Simulation summary

[r2SCAN with hybrid band edges] AlGaAs2 channel with an amorphous Hf0.7Al0.3O1.85 dielectric (remark: a learned potential made the glass; this method failed its lab check): conduction-band offset ΔE_c (Hf0.7Al0.3O1.85 relative to AlGaAs2) = 1.351 eV, valence-band offset ΔE_v (hole barrier) = 3.29 eV
[r2SCAN+rVV10 with HSE06 band edges] 1L-HfS2 in contact with Pt(100) (remark: the sheet didn't stay whole; this method failed a lab check: a barrier's change between two contacts, against spectra): Φ_Bn = 0.726 eV, Φ_Bp = 1.327 eV
[r2SCAN with HSE06 band edges] Nb3In/H-terminated diamond(001) Schottky contact (remark: this method failed its lab check): Φ_Bn = 4.89 eV, Φ_Bp = 0.41 eV
[r2SCAN with HSE06 band edges] NiGa on AlGaN2(0001) (remark: this method failed its lab check): Φ_Bn = 2.16 eV, Φ_Bp = 2.03 eV
[r2SCAN with HSE06 band edges] ZrRu2/AlGaN2(10-10) Schottky contact (remark: this method failed its lab check): Φ_Bn = 1.92 eV, Φ_Bp = 2.26 eV
[r2SCAN with HSE06 band edges] PdZn/6H-SiC(0001) Schottky contact (remark: this method failed its lab check): Φ_Bn = 1.42 eV, Φ_Bp = 1.49 eV
[r2SCAN+rVV10 with HSE06 band edges] TaN(10-10) [P-6m2] deposited on ZnSe(110) (remark: this method failed a lab check: a barrier's change between two metals on one substrate): Φ_Bn = 1.83 eV, Φ_Bp = 0.52 eV
[r²SCAN] TiC contact, (111) face, on the (0001) face of 4H-SiC, with boron on silicon sites at the interface, 3.05×10¹⁴/cm² (remark: the cell has a built-in field; a lone dopant may differ; an idealized interface; this method failed its lab check on Si and Ge): Φ_Bn = 0.93 eV, φ_B,p = 1.67 eV
[r2SCAN+rVV10 with HSE06 band edges] Fm-3m NdTe(100) on Pnma CuSbS2(001) (remark: this method failed a lab check: a barrier's change between two metals on one substrate; 4f levels left out): Φ_Bn = 0.82 eV, Φ_Bp = 0.82 eV
[r2SCAN with HSE06 band edges] Cu2As/GaN(10-10) Schottky contact (remark: this method failed its lab check): Φ_Bn = 1.10 eV, Φ_Bp = 2.05 eV
[r2SCAN+rVV10 with HSE06 band edges] TbAs(100) deposited on hexagonal BN(0001) (remark: this method failed a lab check: a barrier's change between two metals on one substrate; 4f levels left out): Φ_Bn = 2.47 eV, Φ_Bp = 3.05 eV
[r2SCAN with HSE06 band edges] ScSi/Cd2SeTe(001) Schottky contact (remark: this method failed a lab check: a barrier's change between two contacts on one III–V crystal; this method failed a lab check: a barrier's change between two nitrides or other such compounds on Si or Ge): Φ_Bn = -0.20 eV, Φ_Bp = 1.30 eV
[HSE] Be in place of Ga at the interface of NiAl(001) on GaAs(001), 1.56×10¹⁴ per cm² (remark: a lone dopant may differ; an idealized interface; the same calculation in r2SCAN failed its lab check on Si and Ge): Φ_Bn = 1.14 eV, φ_B,p = 0.21 eV
[r2SCAN with HSE06 band edges] ZrCu5/AlP(001) Schottky contact (remark: this method failed its lab check): Φ_Bn = 0.42 eV, Φ_Bp = 1.83 eV
[r2SCAN with HSE06 band edges] GdB6/Si(111) Schottky contact (remark: this method failed its lab check; 4f levels left out): Φ_Bn = 0.56 eV, Φ_Bp = 0.56 eV
[r2SCAN+rVV10 with HSE06 band edges] Hf-terminated SrHfO3(010) with a Rh(001) overlayer: Φ_Bn = 2.96 eV
[r2SCAN+rVV10 with HSE06 band edges] brookite-structured TiO2(110) with a Bi(0001) overlayer: Φ_Bn = 0.47 eV
[r2SCAN with HSE06 band edges] NbSn2 on Si(110) (remark: this method failed its lab check): Φ_Bn = 0.56 eV, Φ_Bp = 0.56 eV
[r2SCAN with HSE06 band edges] La/AlSb(110) Schottky contact (remark: this method failed a lab check: a barrier's change between two contacts on one III–V crystal; this method failed a lab check: a barrier's change between two nitrides or other such compounds on Si or Ge): Φ_Bn = 0.59 eV, Φ_Bp = 0.98 eV
[r2SCAN+rVV10 with HSE06 band edges] Sr2Ru3O10(110) deposited on RbNdS2(10-14) (remark: this method failed a lab check: a barrier's change between two metals on one substrate; 4f levels left out): Φ_Bn = 2.43 eV, Φ_Bp = 0.65 eV
[r2SCAN with hybrid band edges] 4H-SiC channel with an amorphous Sr0.7Tb0.3O1.15 dielectric (remark: a learned potential made the glass; this method failed a lab check: barrier for electrons; 4f levels left out): conduction-band offset ΔE_c (Sr0.7Tb0.3O1.15 relative to 4H-SiC) = -0.377 eV
[r2SCAN+rVV10 with HSE06 band edges] P6/mmm SrAg5(10-10) on Pnma GeS(100) (remark: this method failed a lab check: a barrier's change between two metals on one substrate): Φ_Bn = 0.52 eV, Φ_Bp = 1.17 eV
[r2SCAN with HSE06 band edges] Eu/AlAs(001) Schottky contact (remark: this method failed a lab check: a barrier's change between two contacts on one III–V crystal; this method failed a lab check: a barrier's change between two nitrides or other such compounds on Si or Ge): Φ_Bn = 0.41 eV, Φ_Bp = 1.58 eV
[r2SCAN+rVV10 with HSE06 band edges] Co2Si(001) deposited on MgCN2(11-20) (remark: this method failed a lab check: a barrier's change between two metals on one substrate): Φ_Bn = 2.78 eV, Φ_Bp = 2.25 eV